According to r2SCAN, Cl at the Σ = 5 (310)[001] symmetric tilt grain boundary in bcc Mo (taking the place of molybdenum atoms, 6.37 solute atoms per square nanometre) (remark: the solute changed the boundary's structure) has a shortest Cl-Mo contact of 2.41 Å, a Cl solute Bader net charge of -0.79 e and a grain boundary expansion relative to the clean boundary, measured along the boundary normal of -0.08 Å.